First-principles data

* SrNd3Te4 (space group P6_3mc): DFT-r2SCAN volumetric mass density 6.40 g/cm^3, energy above the convex hull of competing phases 13 meV/atom, density of states at the Fermi energy 0.55 per eV per atom
* BaZn2P2 (space group P-3m1): DFT-r2SCAN r2SCAN electronic dielectric constant 10.52
* Tb5Al3 (space group P63/mcm): DFT-PBEsol formation energy from the elements -0.24 eV/atom
* BeAlSiO3N (space group Pca2_1): DFT-r2SCAN formation energy from the elements -2.56 eV/atom
* Ir2Si3S3 (space group R-3): DFT-HSE06 theoretical smallest direct band-gap energy Eg,dir 2.12 eV
* PdSi12As6 (space group R-3): DFT-r2SCAN bulk modulus K 66 GPa
* Cs4MgBi2 (space group R-3m): HSE06 with spin-orbit coupling minimum direct gap minus fundamental gap from HSE06 with spin-orbit coupling 0.00 eV, HSE06 band gap reduction due to spin-orbit coupling 0.22 eV
* SrPtBi (space group F-43m): DFT-r2SCAN magnetic moment per atom 0.00 Bohr magnetons per atom
* Y2MnO5 (space group C2/m), temperature: 300: Boltzmann equation in r²SCAN (remark: without scattering by spins) mean κ_lat at T = 300 K obtained by solving the phonon Boltzmann equation with r2SCAN force constants 16.29 W m⁻¹ K⁻¹, smallest principal value of the lattice thermal conductivity tensor at 300 K calculated with the r²SCAN functional 12.3 W m⁻¹ K⁻¹, lattice thermal conductivity anisotropy ratio κ_max/κ_min at 300 K (BTE, r2SCAN) 1.51
* Cs4NiPdSbP3 (space group Amm2), temperature: 300: DFT-PBEsol phonon contribution to the thermal conductivity along c at 300 K (Peierls–Boltzmann equation, GGA-PBEsol) 0.17 W m⁻¹ K⁻¹
* Cr4Ti5GeO18 (space group P1): HSEsol static dielectric constant κ 22.9
* Na2Nd2TbTe2Se3 (space group R3m): DFT-r2SCAN bulk modulus K 41 GPa
* CoIrSb6 (space group Pn-3): DFT-r2SCAN bulk modulus K 99 GPa
* Cs2SnTe3 (space group P2_1/c): r²SCAN+rVV10 average volume per atom 46.3 Å³/atom
* KNaPbCd3O6 (space group P3_112), (11-24)-oriented surface: DFT-r2SCAN E_vac − E_VBM 4.82 eV
* TiSn7O16 (space group Immm), (010)-oriented surface: DFT-r2SCAN surface energy γ 1.17 J m⁻²
* ZrPo2Te3 (space group Cmcm): r²SCAN+D4 formation energy from the elements -0.54 eV/atom
* Li2Ti2O3 (space group R-3m): DFT-r2SCAN theoretical smallest direct band-gap energy Eg,dir 0.54 eV
* Mg4IrPd (space group I422): revTPSS average volume per atom 18.6 Å³/atom
* AlB2-type YB2: DFT-r2SCAN magnetic moment per atom 0.00 Bohr magnetons per atom
* TiRuTe (space group F-43m), (110)-oriented surface: r²SCAN+rVV10 E_vac − E_VBM 4.17 eV
* ZnO2 (space group Pa-3): r²SCAN+rVV10 formation energy from the elements -0.95 eV/atom; vs measured: formation enthalpy -300 kJ/mol, or -1.04 eV/atom
* TlScTe2 (space group P6_3/mmc), temperature: 300: Boltzmann equation in PET-MAD, on a structure that the potential relaxed and DFT didn't wave-like tunneling fraction of κL at 300 K from the Boltzmann transport equation with a machine learning potential 5.83 %, four-phonon scattering fraction for heat-carrying phonons at 300 K (BTE, MLIP) 20.1 %, Λ at κ_cum/κL = 0.5 (MLP-based phonon BTE, 300 K) 14.9 nm, lattice thermal conductivity κa at 300 K (Boltzmann transport, ML potential) 1.36 W m⁻¹ K⁻¹, lattice contribution to the thermal conductivity along b at 300 K (Boltzmann transport, ML interatomic potential) 1.36 W m⁻¹ K⁻¹, κL,c(300 K) from MLIP + phonon BTE 0.65 W m⁻¹ K⁻¹
* Na3HTe (space group Pm-3m), temperature: 900, bands: hse06, carriers: holes, doping: 19: perturbation theory (r²SCAN) optical dielectric constant (AMSET input) 4.2